At the r²SCAN+rVV10 level, MoO3-II [P21/m] (-1.5% uniaxial strain along [100]) shows a longest Mo–neighbour distance in the first coordination sphere of 1.940 Å and an average strain perpendicular to the loading direction of 0.438 %.
At the PBEsol level, ZrVMo2N4 [P-1] shows a calculated Eg of 0.00 eV.
At the PBEsol level, ScRh4Al3 [R-3m] shows a compression modulus of 195 GPa.
At the r2SCAN level, PbGe7SeTe7 [Cm] (uniaxially strained by -4.5% along [100]) shows a harmonic average of the effective mass of holes over crystal directions of 0.305 m_e, a strain energy per atom of 1.341 meV per atom and an axial stress under uniaxial loading (tensile positive) of 0.557 GPa.
According to SevenNet-0 (machine-learned potential), Fe4Co3 [I4/mmm] (under an applied pressure of 12 GPa) has a cell volume per atom of 9.8 A^3/atom.
According to r2SCAN, Pd2AuTe6 [P-31m] (under biaxial strain of +2.4% in the (0001) plane) has a strain along the (0001) plane normal of -2.742 %.
At the PBEsol level, PtN2 [Pa-3] (remark: doubtful) shows an electron effective mass m* of 0.71 m_e.
At the HSE06 level, Ga2Al3NAs4 [R3m] (remark: doubtful: it includes the strain energy of another functional's geometry) shows a heat of formation of -0.47 eV/atom.
According to HSE12, MgBe3Ge4P8 [C2] (under biaxial strain of -2.25% in the (001) plane) has a calculated Eg of 1.69 eV.
At the optPBE-vdW level, BaCeCo2O6 [P4/mmm] (under an applied pressure of 4 GPa) (remark: doubtful) shows a maximum local spin moment of 0.079 μ_B.
At the PET-MAD-S 1.6 (machine-learned potential) level, LaCdPS [R-3m] shows a heat of formation of -1.41 eV/atom.
According to r2SCAN, Ca4TiSiO8 [Cmmm] has a heat of formation of -3.32 eV/atom.